{"compound": "La2CdS2Br4", "space_group": "C2", "system": "temperature: 300", "method": "Boltzmann equation in PET-MAD, on a structure that the potential relaxed and DFT didn't", "average lattice thermal conductivity at 300 K from the Boltzmann transport equation with a machine-learned potential [W/m-K]": 1.03, "κ_L along the highest-κ_L direction (BTE, MLIP, 300 K) [W/m-K]": 1.45, "Boltzmann-transport lattice thermal conductivity κ_l along the poorest-conducting direction at 300 K from a machine-learned force field [W/m-K]": 0.53, "ratio of largest to smallest principal lattice thermal conductivity at 300 K from the phonon Boltzmann equation with a machine-learnt potential": 2.72, "κ_L,avg (300 K, isotopically pure, BTE, MLIP) [W/m-K]": 1.04, "mean ratio of phonon linewidth to phonon frequency at 300 K from the Boltzmann equation with MLIP force constants [%]": 2.8}
{"compound": "NaSbTe2", "space_group": "Cc", "method": "r²SCAN+rVV10", "heat of formation [eV per atom]": -0.51}
{"compound": "Li5NBr2", "space_group": "#71", "method": "r2SCAN meta-GGA", "ε_∞": 3.45, "frequency of the lowest-lying optical mode [cm⁻¹]": 82, "highest Γ-point phonon frequency including LO–TO splitting [cm⁻¹]": 685, "polar coupling factor 1/ε(∞) − 1/ε(0)": 0.160}
{"compound": "ZrNi2Al5", "space_group": "#139", "system": "wavelength: 633, thickness: 10", "method": "r²SCAN, from the optical spectrum", "plasma frequency of the conduction electrons [eV]": 4.20}
{"compound": "Sr2Y5As5", "space_group": "#166", "method": "r²SCAN+rVV10", "heat of formation [eV per atom]": -1.28}
{"compound": "Na3SbO4", "space_group": "P2/c", "method": "r²SCAN+rVV10", "total (electronic + ionic) dielectric constant": 9.4}
{"compound": "Cs3BaF5", "space_group": "#187", "method": "r2SCAN meta-GGA", "heat of formation [eV per atom]": -3.24}
{"compound": "LiMgBe4", "space_group": "F-43m", "method": "r2SCAN meta-GGA", "mean atomic volume [Å³/atom]": 11.0}